Calculated properties

The vacancy–Be complex (Va_N–Be_Ga) in wurtzite gallium nitride (P63mc) (charge +2, Cs symmetry, local vibrational mode: the 2nd highest of 5) was studied in r²SCAN, where its fraction of the mode's kinetic energy localized on the defect's Be atom equals 0.48, its modal KE fraction (N neighbour, 1.71 Å from defect Be) equals 0.13, its fractional contribution to the mode's kinetic energy from the larger contributor of 2 nitrogen atoms 1.69 Å from the defect's beryllium equals 0.09, its mode kinetic energy fraction on N at 1.69 Å from the defect Be atom (lower value of 2 such neighbors) equals 0.08 and its tilt of the defect Be atom's oscillation direction away from the c-axis equals 21 °.